otavite (cadmium carbonate); PBE; ρ: 4.772 g/cm³; mean nearest-neighbour (NN) spacing: 1.504 Å; unit-cell edge length a: 4.998 Å; unit-cell parameter c: 16.64 Å; mean Cd-site bond distance (CN = 6): 2.335 Å [experimental value: density = 5.03 g/cm³ (otavite, calculated from X-ray cell), a = 4.92, c = 16.298 Å (calcite type (otavite), 299 K, X-ray diffraction)]